First-principles data

HSE06 run on O vacancy near the interface of monoclinic ZrO2(001) on amorphous SiO2, 0.5 Å on the ZrO2 (monoclinic) side of interface 2, site bonded to 1 silicon and 2 zirconium atoms (remark: one site in one model; a nearby site is lower; a lower state of another sort isn't counted; this method missed its lab check) finished: transition level above valence band of monoclinic ZrO2 (+2/0) = 4.07 eV, transition level below conduction band of monoclinic ZrO2 (+2/0) = 1.13 eV, transition level above valence band of amorphous SiO2 (+2/0) = 4.70 eV, transition level below conduction band of amorphous SiO2 (+2/0) = 2.78 eV